Within ωB97X-V, the transition state of the gas-phase protolysis RuH2(PF3)4 + HCl → RuHCl(PF3)4 + H2 (singlet path) is found to have an imaginary frequency ν‡ (absolute value) of 177 cm-1 and a Hirshfeld group charge Q of the atoms originating from the first reactant of -0.11 e.
Within GGA-PBEsol, Sb at the coincidence interface of Mo(110) with Ti-terminated TiN(111) (one solute atom per 0.98 nm², matched at 14:13 surface cells, rotated by 0.8°, TiN strained by 0.2% and -2.7%) (remark: not checked against measurements; an idealized interface, with no sites tried inside the TiN) is found to have an E_seg,min (from a bulk Mo substitutional site, negative if bound) of -0.94 eV.
Within PBEsol ΔSCF on HSE06 geometries, an O atom (bonded to 2 Al at 1.78 to 1.82 Å and 1 Zn at 1.88 Å; bonded to the added Al; 1.2 Å into the amorphous HfO2 from the interface) at an O vacancy with 2 Al in place of 2 Hf beside it (charge 0; 1.1 Å into the amorphous HfO2 from the interface) in a stack of HfO2 on In3GaZn2O8 (both amorphous) (remark: atoms' shifts narrowly missed their lab check; one small model of the interface; includes a wider rearrangement of the stack; atoms move off their sites) is found to have an EB(O 1s, with defect) − EB(O 1s, same atom without defect) of -0.15 eV, an O 1s chemical shift due to initial-state effects, relative to the same atom in the defect-free system of -0.74 eV and a contribution of final-state screening to the oxygen 1s XPS shift compared with the same atom without the defect of 0.59 eV.
the gas-phase abstraction WH2Cp2 + O → WHCp2 + OH was studied in PBE0-D3(BJ)//ωB97X-D3(BJ) (remark: the same calculation in ωB97M-V missed its lab check on activation energies; the saddle lies below the separated products; strong spin-orbit coupling is left out), where its TS enthalpy relative to isolated reactants (triplet surface, T = 298 K) equals -168.1 kJ/mol.
Within optB88-vdW//rev-vdW-DF2, the surface reaction Hf(NH2)I3_ads → HfI3_ads + NH2_ads at the Hf/N-terminated (100) surface of HfN (remark: the same calculation in rev-vdW-DF2 missed its lab check) is found to have an activation barrier relative to the adsorbed reactant of 1.40 eV.
An F atom (bonded to Xe) of intact adsorbed XeF2 on bare anatase TiO2(101) (coverage 0.86 per nm²) was studied in r2SCAN+rVV10 (remark: at best metastable, as a reacted form is lower), where its F–Xe bond length equals 1.96 angstrom and its z coordinate relative to the highest non-hydrogen atom of the slab without adsorbate equals 3.4 angstrom.
An O atom (neighbours Ga at 1.90 Å (which has 4 O), Zn at 2.02 Å (4 O), In at 2.13 Å (5 O), In at 2.32 Å (5 O); 1.67 Å from the defect) at an O vacancy (charge +2; the missing O was bonded to 2 In, 1 Ga and 1 Zn; nearest metals Ga at 1.6 Å, Zn at 2.1 Å, In at 2.6 Å, In at 2.8 Å and Zn at 3.4 Å) in amorphous In-Ga-Zn oxide (In:Ga:Zn = 2:1:2) (1 eV broadening, energy scale calibrated to ZnO's measured peak) was studied in LAK with a full core hole on r2SCAN geometries (remark: not checked against measurements; a learned potential made the glass), where its cross section at the 1st of 4 maxima in the O K-edge NEXAFS spectrum equals 1.13 Mb, its oxygen K-edge photoabsorption cross section at peak 2 of 4 equals 0.64 Mb, its O K-edge XAS peak height (absolute cross section, 3rd of 4 peaks) equals 0.46 Mb and its peak absorption cross section σ_peak at the oxygen K edge (4th peak out of 4) equals 0.48 Mb.
The band of the Ge-S stretch of SH bonded to Ge and Hf (one mode per cell) at the reacting site after the step S-H* + HfCl4 → S-HfCl3* + HCl on Ge(100)-(2×1):H,SH (one of each per dimer, SH at the same end of every dimer in a row) (cell area 1.3 nm²) was studied in GGA-PBEsol (remark: not checked against measurements; the product may have lower forms), where its surface-normal component of the infrared intensity per cell equals 0.5 km/mol.
the gas-phase dissociation AlCl2(OPh) → AlCl2 + OPh was studied in CCSD(T)//ωB97X-D3(BJ) (remark: not checked against measurements), where its BDE at 0 K equals 4.22 eV.
the transition state of the gas-phase protolysis Pt(MeCp)(CH3)3 + CH3CH2OH → Pt(CH3CH2O)(MeCp)(CH3)2 + CH4 (on the singlet surface) was studied in ωB97X-D3(BJ), where its H-C distance (forming bond) equals 1.35 angstrom and its Mayer bond index for the forming H-C bond equals 0.54.
Substitutional Gd on the B site in boron nitride [F-43m] was studied in r²SCAN, where its minimum Gd–N interatomic distance in charge state +1 equals 1.97 angstrom and its Δr(Gd) from the lattice site, q = +1 equals 0.13 angstrom.
Zn diffusing by the vacancy mechanism in niobium trialuminide [I4/mmm] (Al sublattice, paired with V_Al, rich limits at the elemental references or the onset of spontaneous vacancy formation, other compounds not considered) was studied in RPBE on r2SCAN geometries (remark: the same calculation in r2SCAN missed its lab check; diffusion in real samples may be far faster), where its Nb-rich activation energy for diffusion via equilibrium vacancies equals 2.60 eV and its Al-rich activation energy for diffusion via equilibrium vacancies equals 3.16 eV.